First-principles data

Pt2Ba [Fd-3m, cubic]
functional: r²SCAN
net magnetic moment: 0.00 μB per atom

HfTeS [P3m1, trigonal]
functional: optB86b-vdW
net magnetic moment: 0.00 μB per atom

CdZn3Se4 [P-43m]
functional: r²SCAN
net magnetic moment: 0.00 μB per atom

ordered Mg0.4Hg0.2Zn0.4Se [Cmc21, orthorhombic]
functional: r²SCAN+rVV10
net magnetic moment: 0.00 μB per atom

Zr6N5 [C2/m]
functional: r²SCAN
net magnetic moment: 0.00 μB per atom

HfZr3 [P-6m2]
functional: r²SCAN
net magnetic moment: 0.00 μB per atom

B20 SnRh
functional: r²SCAN
net magnetic moment: 0.00 μB per atom